Computed values

r2SCAN on r2SCAN+rVV10 geometries run on bare (0001)-oriented slab of hexagonal La2O3, C atom (bonded to 3 H and N; one of 8 alike) of intact adsorbed Hf(NMe2)4, adsorbed at an areal density of 0.83/nm² (remark: a little less sure, as it converged slowly) finished: Bader charge on core-ionised C, counting the hole's positive charge = -0.78 e, increase in the adsorbate's Bader electron population with the core hole (an overestimate of the charge transfer) = 0.13